WNbSi4 (space group No. 65), neutral Nb on the W site (NbW), supercell size: 36 atoms / DFT-PBEsol / mean outward NN displacement Δr around the defect 0.017 Å / largest displacement magnitude among host-lattice atoms 0.020 Å